DFT results

crystal & case & theory & remark & result \\
\hline
one Mn atom on free-standing monolayer 1H-WS2 with two S vacancies, one in each face and as close as they can be & where it lands & r²SCAN+rVV10 & this method missed its lab check & distance from the sheet's mid-plane 1.96 Å \\
one Ni adatom on free-standing monolayer 1H-MoS$_2$ with two S vacancies, one per face at the closest possible separation, under 4% biaxial tensile strain & adsorbed state, relaxed & r²SCAN+rVV10 & this method missed its lab check & distance from the sheet's mid-plane 1.64 Å \\
single Mo atom on unsupported 1H-phase WS$_2$ monolayer with a pore left by removing one W and its full shell of six S & at the transition state for crossing the sheet & r²SCAN+rVV10 & - & distance from the sheet's mid-plane 0.40 Å; Q$_B$(Mo) 0.49 e; Hirshfeld spin population of Mo, N↑ − N↓ 2.10 μ_B; M$_{tot}$ 0 μ_B; distance of closest approach between Mo and W atoms 2.89 Å; structural deformation energy of the sheet 1.30 eV \\
Ru adatom on suspended graphene with a 5-7 tilt grain boundary (misorientation angle 21.8°) & at the transition state for crossing the sheet & r²SCAN+rVV10 & - & distance from the sheet's mid-plane 0.18 Å; Q$_B$(Ru) 0.85 e; Hirshfeld spin population of Ru, N↑ − N↓ 0.54 μ_B; M$_{tot}$ 1 μ_B; distance of closest approach between Ru and C atoms 1.84 Å; structural deformation energy of the sheet 10.13 eV \\
free-standing h-BN monolayer with one B vacancy and one Li adatom, at 6% biaxial tensile strain & adsorbed state, relaxed & r²SCAN+rVV10 & this method missed its lab check & distance from the sheet's mid-plane 1.00 Å \\
isolated Ir atom on a suspended pristine InSe monolayer & at the lowest-energy site & r²SCAN+rVV10 & - & distance from the sheet's mid-plane 0.00 Å; Q$_B$(Ir) -0.84 e; Hirshfeld spin population of Ir, N↑ − N↓ 0.34 μ_B; M$_{tot}$ 1 μ_B; distance of closest approach between Ir and Se atoms 2.71 Å; distance of closest approach between Ir and In atoms 2.75 Å \\
individual Re atom on a free-standing 1H-TaS$_2$ membrane with a single-atom Ta vacancy & at the transition state for crossing the sheet & rev-vdW-DF2 & the top is a crossing of two electronic states & distance from the sheet's mid-plane 1.93 Å; Q$_B$(Re) 0.95 e; Hirshfeld spin population of Re, N↑ − N↓ 1.31 μ_B; M$_{tot}$ 0.79 μ_B; distance of closest approach between Re and S atoms 2.20 Å; structural deformation energy of the sheet 0.91 eV \\
Mo single atom on freestanding graphene with a one-hexagon pore whose 6 edge atoms are singly passivated by H & adsorbed state, relaxed & r²SCAN+rVV10 & this method missed its lab check & distance from the sheet's mid-plane 1.88 Å \\
Mo single atom + V_Se(top) + V_Se(bottom), same column, in free-standing 1H-MoSe$_2$ monolayer & adsorbed state, relaxed & r²SCAN+rVV10 & this method missed its lab check & distance from the sheet's mid-plane 1.47 Å \\
Y single atom on pristine 1T-phase HfSe$_2$ monolayer, free-standing & at the transition state for crossing the sheet & r²SCAN+rVV10 & - & distance from the sheet's mid-plane 0.80 Å; Q$_B$(Y) 1.70 e; distance of closest approach between Y and Se atoms 2.69 Å; distance of closest approach between Y and Hf atoms 2.87 Å; structural deformation energy of the sheet 4.90 eV \\
one C atom on free-standing monolayer h-BN with a divacancy & as landed & r²SCAN+rVV10 & - & distance from the midplane of the sheet 0.55 Å; Bader effective charge of C 0.89 e; magnetic moment in the PAW sphere of C 0.00 μB; shortest guest–sheet C–N distance 1.39 Å; max. atomic displacement (sheet) 0.41 Å; net spin magnetisation 0.00 μ_B \\
isolated Mn atom on a suspended pristine GaSe monolayer & at the transition state for crossing the sheet & r²SCAN+rVV10 & - & distance from the sheet's mid-plane 0.91 Å; Q$_B$(Mn) 0.58 e; Hirshfeld spin population of Mn, N↑ − N↓ 3.26 μ_B; M$_{tot}$ 3 μ_B; distance of closest approach between Mn and Ga atoms 2.31 Å; distance of closest approach between Mn and Se atoms 2.59 Å \\
Zn single atom + V_S(top) + V_S(bottom), same column, in free-standing 1H-WS$_2$ monolayer & at the transition state for crossing the sheet & r²SCAN+rVV10 & - & distance from the sheet's mid-plane 0.00 Å; Q$_B$(Zn) -0.01 e; Hirshfeld spin population of Zn, N↑ − N↓ 0.00 μ_B; M$_{tot}$ 0 μ_B; distance of closest approach between Zn and W atoms 2.37 Å; structural deformation energy of the sheet 5.54 eV \\
one Ti atom on free-standing graphene with a 21.8° tilt boundary of pentagons and heptagons & at the transition state for passing through & r²SCAN+rVV10 & - & distance from the sheet's mid-plane 0.35 Å; Q$_B$(Ti) 1.67 e; Hirshfeld spin population of Ti, N↑ − N↓ 0.00 μ_B; M$_{tot}$ 0 μ_B; distance of closest approach between Ti and C atoms 1.82 Å; structural deformation energy of the sheet 7.97 eV \\
Cd single atom on freestanding graphene with a one-hexagon pore whose 6 edge atoms are singly passivated by H & at the transition state for crossing the sheet & r²SCAN+rVV10 & - & distance from the sheet's mid-plane 0.00 Å; Q$_B$(Cd) 0.25 e; Hirshfeld spin population of Cd, N↑ − N↓ 0.00 μ_B; M$_{tot}$ 0 μ_B; distance of closest approach between Cd and H atoms 2.15 Å; structural deformation energy of the sheet 1.09 eV \\
one Al atom on free-standing monolayer 1T-PtSe2 with two Se vacancies, one in each face and as close as they can be & at the transition state for passing through & r²SCAN+rVV10 & - & distance from the sheet's mid-plane 0.00 Å; Q$_B$(Al) 1.95 e; Hirshfeld spin population of Al, N↑ − N↓ 0.01 μ_B; M$_{tot}$ 1 μ_B; distance of closest approach between Al and Pt atoms 2.27 Å; structural deformation energy of the sheet 1.47 eV \\